Computed values

PBEsol on HSE06 geometries gives N at an interstitial site (N_i) in 4H-SiC (4H polytype, charge 0, spin 1/2, about Cs symmetry, nucleus: Si with 4 C at 1.87 to 1.89 Å, 3.09 Å from the atom with the most spin) (remark: the isotropic part lacks core polarization) a ²⁹Si a_iso of -10.5 MHz and a ²⁹Si anisotropic HFCC A_aniso (A∥ = A_iso + 2A_aniso) of -0.67 MHz.